Calculated properties

DFT (r2SCAN) run on amorphous Ga2O3, Ga atom (bonded to 4 O; 3.68 Å from the defect) at an O vacancy holding one H (charge +1; as H on metal; the missing O was bonded to 3 Ga; nearest metals Ga at 1.8 Å, Ga at 2.1 Å, Ga at 2.4 Å, Ga at 3.2 Å and Ga at 3.5 Å) (remark: not checked against measurements; a learned potential made the glass; without the cell's charged background, about 0.2 eV higher per unit of positive charge; with the core hole its sign may differ) finished: initial-state contribution to the Ga 1s binding energy shift from the average over Ga atoms in the defect-free film = -0.15 eV, defect-induced initial-state shift in the Ga 1s binding energy of the same atom = 0.09 eV